Calculated properties

formula  symmetry  functional  near-Fermi-level density of states (DOS, window half-width ≈ 0.4 eV) [states/eV per atom]
TaCu₂Al  P4mm, tetragonal  optPBE-vdW  0.388